LDA run on In7N2PAs4 [Imm2], neutral In vacancy (site 5 of 7), 28-atom cell, from the pure elements (remark: doubtful: it includes the strain energy of another functional's geometry) finished: formation energy E_f = 3.63 eV
HSE06 run on SnSSe [F-43m, cubic], (001)-oriented surface, film thickness 10.6 Å finished: surface energy γ = 0.27 J/m^2
r2SCAN run on ScAu8Ga2 [C2/m, monoclinic], (001)-oriented surface, film thickness 6.5 Å finished: DOS near EF (about ±0.2 eV) = 0.353 states/eV per atom
AM05 run on ordered Mo0.5W0.5Fe3Si2 [I4/mmm, tetragonal] finished: DOS near EF (about ±0.4 eV) = 0.637 states/eV per atom
HSE06 run on ordered Cd0.625Zn0.375S0.875Se0.125 [P3m1, trigonal], neutral Se antisite on the S site (site 7 of 7), 48-atom simulation cell finished: calculated maximum gap around the Fermi energy = 1.727 eV, calculated E_gap (HOMO-LUMO) = 1.727 eV
vdW-DF3-opt1 run on MgHfBi [P4/nmm, tetragonal], (100)-oriented surface, film thickness 6.5 Å finished: work function φ = 4.06 eV
r2SCAN+rVV10 run on ordered Hg0.25Zn0.75S0.25Te0.75 [Amm2, orthorhombic], (010)-oriented surface, film thickness 8.5 Å finished: surface energy γ = 0.45 J/m^2
MACE-MPA-0 (machine-learned potential) run on AgInS2 [Pmn21, orthorhombic], substitutional P impurity at the S site (next to 1 Ag and 3 In), 1-in-16 replacement finished: substitutional energy = 0.52 eV
BEEF-vdW run on La3Ga3Ge [Imm2, orthorhombic], neutral Ga antisite on the Ge site, 35-atom simulation cell finished: DOS near EF (about ±0.4 eV) = 0.807 states/eV per atom
AM05 run on RbK2SbBr6 [R3, rhombohedral], neutral Sb-site vacancy, 40-atom simulation cell finished: calculated maximum gap around the Fermi energy = 2.492 eV, calculated E_gap (HOMO-LUMO) = 0.517 eV
HISS run on RhSn2 [I4/mcm, tetragonal], (101)-oriented surface, film thickness 8.5 Å (remark: doubtful: it includes the strain energy of another functional's geometry) finished: surface energy γ = 0.92 J/m^2
PBEsol+SOC run on HoFe2B2 [I4/mmm, tetragonal], (100)-oriented surface, film thickness 3.6 Å finished: surface energy γ = 2.42 J/m^2
HSE06 run on Na4MoN2O2 [P-1, triclinic] finished: E_f = -1.13 eV/atom
r2SCAN run on MoP2 [Cmc21] finished: DOS near EF (about ±0.4 eV) = 0.164 states/eV per atom
PBEsol run on YScIr [Pnma, orthorhombic], (010)-oriented surface, film thickness 12.7 Å finished: DOS near EF (about ±0.2 eV) = 1.017 states/eV per atom
PBEsol+D3(BJ) run on Al2TeSe4 [I4/m] finished: E_f = -0.58 eV/atom